Calculated properties

Within r²SCAN, GeNiV6 (Pm-3, No. 200) is found to have a L* value of 85, a redness (a*) of 0.00, a b* (CIELAB color) of 5 and a chroma (C*ab) of 5. Within r²SCAN, CeO8UY2 (Pmmm, No. 47) is found to have a Bader volume averaged over Ce sites of 14.9 Å³, a Bader volume averaged over Y sites of 11.8 Å³, a Bader volume averaged over U sites of 13.7 Å³ and a Bader volume averaged over O sites of 12.5 Å³. Ca5Sb4Sr (C2/m, No. 12) was studied in r2SCAN with spin–orbit coupling, where its spin splitting ΔEVB equals 0.00 meV, its coefficient α of the SOC-induced valence-band spin splitting equals 0.00 eV Å, its conduction-band spin splitting Δc equals 0.00 meV and its conduction-band spin-splitting coefficient α equals 0.00 eV Å. Within r²SCAN, AlGe2MgY (P3m1, No. 156) is found to have a Bader volume averaged over Y sites of 16.5 Å³, a Bader volume averaged over Mg sites of 6.3 Å³, a Bader volume averaged over Al sites of 11.4 Å³ and a Bader volume averaged over Ge sites of 37.3 Å³. Within HSE, C8H8Br2N4O2Re (C2/c, No. 15) is found to have a calculated energy gap of 1.3 eV. Within r²SCAN, Ba3GeO5 (P4/ncc, No. 130) is found to have a r2SCAN band gap without spin-orbit coupling of 3.78 eV. Within r²SCAN, BaGeInMg2 (I4mm, No. 107) is found to have an ωp of 3.70 eV, an rms Fermi velocity ⟨v_F²⟩^(1/2) of 7.19 ×10⁵ m/s, a resistivity–mean free path product (ρλ) of 26.8 ×10⁻¹⁶ Ω m², a minimum unscreened plasma frequency of 2.31 eV, a maximum Drude plasma frequency of 4.22 eV and a ρλ product along the best axis of 21.0 ×10⁻¹⁶ Ω m². B2Fe5GaTi2 (P4/mbm, No. 127) was studied in r²SCAN, where its Bader volume averaged over Ti sites equals 9.2 Å³, its Bader volume averaged over Fe sites equals 11.8 Å³, its Bader volume averaged over Ga sites equals 13.1 Å³ and its Bader volume averaged over B sites equals 8.7 Å³. Within r²SCAN, LaPd2Si2 (I4/mmm) is found to have a 11 component of the elastic stiffness tensor in Voigt notation of 203 GPa, a 12 component of the elastic stiffness tensor in Voigt notation of 72.4 GPa, a 13 component of the elastic stiffness tensor in Voigt notation of 102 GPa, a 33 component of the elastic stiffness tensor in Voigt notation of 203 GPa, a 44 component of the elastic stiffness tensor in Voigt notation of 71.2 GPa and a 66 component of the elastic stiffness tensor in Voigt notation of 46.4 GPa. FeO6V2 (P21/c, No. 14) was studied in r2SCAN+U, where its minimum vanadium–oxygen bond distance d_min equals 1.71 angstrom and its minimum iron–oxygen bond distance d_min equals 1.90 angstrom. Within r²SCAN, Nb14WIn (P4/mmm) is found to have a 11 component of the elastic stiffness tensor in Voigt notation of 255 GPa, a 12 component of the elastic stiffness tensor in Voigt notation of 136 GPa, a 13 component of the elastic stiffness tensor in Voigt notation of 136 GPa, a 33 component of the elastic stiffness tensor in Voigt notation of 256 GPa, a 44 component of the elastic stiffness tensor in Voigt notation of 22.3 GPa and a 66 component of the elastic stiffness tensor in Voigt notation of 21.6 GPa. Within r²SCAN, AgC2NaO6 (R-3, No. 148) is found to have a DOS effective mass md* of the conduction band of 12 m₀, a Nc at room temperature of 1e+21 cm^-3, a spacing of the two lowest conduction bands in the spin channel of the CBM of 0.00 eV, an absolute energy difference between the majority- and minority-spin conduction band edges of 4.90 eV, a valence-band hole effective mass of 4.2 m₀ and a hole density-of-states effective mass of 9.6 m₀. Within r2SCAN+U, CuFeO7P2 (P1, No. 1) is found to have a net magnetization of 0.0 μB/atom. TaSb2 (C2/m) was studied in r²SCAN, where its 11 component of the elastic stiffness tensor in Voigt notation equals 256 GPa, its 12 component of the elastic stiffness tensor in Voigt notation equals 55.6 GPa, its 13 component of the elastic stiffness tensor in Voigt notation equals 47.0 GPa, its 22 component of the elastic stiffness tensor in Voigt notation equals 169 GPa, its 23 component of the elastic stiffness tensor in Voigt notation equals 71.0 GPa and its 33 component of the elastic stiffness tensor in Voigt notation equals 217 GPa. C18H30F2O2P2 (P-1, No. 2) was studied in r2SCAN+rVV10, where its Vzz(P) equals -12.3 ×10²¹ V/m², its ηQ(P) equals 0.42, its Vzz(O) equals 15.6 ×10²¹ V/m², its ηQ(O) equals 0.76, its magnitude of CQ(O) equals 9.65 MHz and its highest-frequency O NQR line equals 2.66 MHz. Within r2SCAN+rVV10, ZnSiF6·6H2O (R-3, No. 148) is found to have an E_f of -1.7 eV per atom.